Computed values

## Hf2ON2 (space group I4/mmm), O on N's site
r²SCAN with HSE06 band edges results
remark: further charges may be stable
transition level above valence band (+1/0): 2.99 eV
transition level below conduction band (+1/0): 0.04 eV

## antiperovskite Ca3BiN (space group Pm-3m, No. 221), vacant Bi site
DD-RSH-CAM results
remark: further charges may be stable
transition level above valence band (+2/+1): 0.12 eV
transition level below conduction band (+2/+1): 0.96 eV
transition level above valence band (+1/0): 1.08 eV
transition level below conduction band (+1/0): 0.00 eV

## AgAuCl4 (space group C2/c), Mn on Ag's site
r²SCAN+rVV10 with HSE06 band edges results
transition level above valence band (+1/0): 1.56 eV
transition level below conduction band (+1/0): 0.21 eV

## WMoS4 (space group Cmm2), Mo vacancy
HSE06 results
remark: further charges may be stable
transition level above valence band (0/-1): 0.50 eV

## Cu3Ga3SiSe8 (space group P-4, No. 81), Cr-on-Cu substitution, 1a site at (0, 0, 0)
DD-RSH-CAM results
transition level above valence band (+1/0): 1.51 eV

## amorphous SiO2, Cu on Si's site, mean over sites
r2SCAN results
remark: the same calculation in HSE06 failed its lab check; a learned potential made the glass
transition level above valence band (0/-1): 1.66 eV
transition level above valence band (-1/-2): 4.37 eV

## BaAs2O6 (space group C2/c), W on As's site, site 4e at 0 0.69 0.25
r²SCAN with HSE06 band edges results
transition level above valence band (+1/-1): 3.28 eV
transition level below conduction band (+1/-1): 1.72 eV

## scheelite lanthanum orthoniobate, W-on-Nb substitution
r²SCAN with HSE06 band edges results
transition level above valence band (+1/0): 4.49 eV
transition level below conduction band (+1/0): 1.29 eV
transition level above valence band (0/-1): 5.26 eV
transition level below conduction band (0/-1): 0.52 eV

## CuAu-ordered GaSb0.5As0.5 (space group P-4m2, No. 115), vacant Ga site
HSE06 results
remark: further charges may be stable
transition level above valence band (+1/-1): 0.20 eV
transition level below conduction band (+1/-1): 0.47 eV
transition level above valence band (-1/-2): 0.58 eV
transition level below conduction band (-1/-2): 0.08 eV

## rhombohedral LaAlO3 (space group R-3c), Ca on La's site next to N on O's site
r2SCAN results
remark: the host may rearrange around Ca_La–N_O(+1)
transition level above valence band (+2/+1): 0.55 eV
transition level above valence band (+1/-1): 0.85 eV

## Na8GeAs4 (space group Fd-3m, No. 227), vacant As site
DD-RSH-CAM results
transition level above valence band (+3/+2): 0.09 eV
transition level below conduction band (+3/+2): 0.95 eV
transition level above valence band (+2/+1): 0.37 eV
transition level below conduction band (+2/+1): 0.67 eV

## baddeleyite (zirconium oxide), Sr-on-Zr substitution adjacent to a Cl-on-O substitution
PBE0 results
transition level above valence band (+4/+3): 0.72 eV
transition level above valence band (-1/-2): 5.47 eV

## Tl3Cu3Ta2S8 (space group C2, No. 5), vacant Ta site
HSE06 results
transition level above valence band (+1/-1): 0.96 eV
transition level below conduction band (+1/-1): 1.66 eV

## Ni2Sc2O7 (space group Fd-3m), interstitial Ni
r²SCAN with HSE06 band edges results
remark: further charges may be stable
transition level above valence band (+4/+3): 0.42 eV
transition level below conduction band (+4/+3): 1.58 eV
transition level above valence band (+3/+2): 0.75 eV

## chalcopyrite cadmium silicon diarsenide (space group I-42d, No. 122), antisite Si on the As sublattice
HSE06 results
transition level above valence band (0/-1): 0.35 eV
transition level below conduction band (0/-1): 1.08 eV

## Be2SnSiAs4 (space group I-4), Eu on Sn's site
HSE06 results
transition level above valence band (+1/0): 0.07 eV
transition level below conduction band (+1/0): 1.24 eV
transition level above valence band (0/-1): 0.35 eV
transition level below conduction band (0/-1): 0.97 eV
transition level above valence band (-1/-2): 0.92 eV
transition level below conduction band (-1/-2): 0.40 eV

## CuNb13O33 (space group C2/m), F on O's site, site 4i at 0.2 0 0.53
r²SCAN with HSE06 band edges results
remark: further charges may be stable; By its imaginary polar vibration the perfect crystal would distort at 0 K, and these numbers are for the undistorted form
transition level above valence band (+1/0): 1.97 eV
transition level below conduction band (+1/0): 0.00 eV

## CuInZrSe3 (space group Cmcm), Nb on Zr's site
HSE06 results
transition level above valence band (0/-1): 0.45 eV
transition level below conduction band (0/-1): 0.34 eV

## Sr2Zr3O8 (space group C2/m, No. 12), Li-on-Sr substitution
DD-RSH-CAM results
transition level above valence band (0/-1): 2.24 eV
transition level below conduction band (0/-1): 4.95 eV

## In2AlAs3 (space group I-4m2, No. 119), H interstitial
HSE06 results
transition level above valence band (+1/-1): 0.83 eV
transition level below conduction band (+1/-1): 0.29 eV

## monoclinic lanthanum orthotantalate, W-on-Ta substitution
r²SCAN with HSE06 band edges results
transition level above valence band (+1/0): 3.97 eV
transition level below conduction band (+1/0): 1.06 eV
transition level above valence band (0/-1): 4.14 eV
transition level below conduction band (0/-1): 0.89 eV
transition level above valence band (-1/-2): 4.77 eV
transition level below conduction band (-1/-2): 0.26 eV

## boron subphosphide (space group R-3m, No. 166), O-on-P substitution
DD-RSH-CAM results
transition level above valence band (+1/0): 0.43 eV
transition level below conduction band (+1/0): 2.93 eV
transition level above valence band (0/-1): 2.23 eV
transition level below conduction band (0/-1): 1.13 eV

## theta-aluminium oxide, vacant O site adjacent to a Hf-on-Al substitution
PBE0 results
transition level above valence band (+1/0): 4.91 eV
transition level above valence band (0/-1): 6.05 eV

## chalcopyrite copper indium selenide (space group I-42d, No. 122), Mg-on-In substitution
HSE06 results
transition level above valence band (0/-1): 0.03 eV
transition level below conduction band (0/-1): 0.82 eV

## BaSi6ON8 (space group Imm2, No. 44), Mn-on-Si substitution, 8e site (0.2, 0.34, 0.97)
r²SCAN with HSE06 band edges results
transition level above valence band (+1/0): 1.73 eV
transition level below conduction band (+1/0): 3.89 eV

## K2LiAlH6 (space group R-3m), interstitial Al
r²SCAN with HSE06 band edges results
transition level above valence band (+3/+1): 2.29 eV
transition level below conduction band (+3/+1): 1.40 eV

## CuNb3O8 (space group P2_1/c, No. 14), vacant Nb site, 4e site (0.25, 0.75, 0.42)
r²SCAN with HSE06 band edges results
remark: further charges may be stable
transition level above valence band (-3/-4): 0.25 eV

## BaMg3TiN4 (space group Cm), Mg on Ti's site
HSE06 results
remark: further charges may be stable
transition level above valence band (-1/-2): 0.95 eV
transition level below conduction band (-1/-2): 2.38 eV

## B-Ta2O5 (space group C2/c), interstitial Fe
HSE06 results
remark: further charges may be stable
transition level above valence band (+4/+3): 0.26 eV
transition level above valence band (+3/+2): 2.53 eV
transition level below conduction band (+3/+2): 2.17 eV
transition level above valence band (+2/+1): 4.04 eV
transition level below conduction band (+2/+1): 0.66 eV

## NaAlSiO4 (space group Pca21), V on Al's site, site 4a at 0.22 0.55 -0.0
r²SCAN with HSE06 band edges results
transition level above valence band (+2/+1): 1.74 eV
transition level below conduction band (+2/+1): 4.78 eV
transition level above valence band (+1/0): 3.31 eV
transition level below conduction band (+1/0): 3.21 eV
transition level above valence band (0/-1): 6.23 eV
transition level below conduction band (0/-1): 0.29 eV

## Cu2CdSnTe4 (space group I-42m), F on Te's site
HSE06 results
transition level above valence band (+1/-1): 0.45 eV
transition level below conduction band (+1/-1): 0.26 eV

## antiperovskite Ca3SnO (space group Pm-3m, No. 221), antisite O on the Sn sublattice
HSE06 results
remark: further charges may be stable
transition level above valence band (+1/0): 0.30 eV
transition level below conduction band (+1/0): 0.07 eV